Computed values

[r²SCAN] CaLaAuGa (space group F4̄3m, cubic): electronic DOS in a window of about ±0.2 eV centered on the Fermi energy = 0.591 states/eV per atom, avg. Fermi velocity vF = 5.185 10⁵ m/s
[WC+SOC] Sc2AsSe (space group P4/mmm): electronic DOS in a window of about ±0.2 eV centered on the Fermi energy = 0.413 states/eV per atom, avg. Fermi velocity vF = 5.987 10⁵ m/s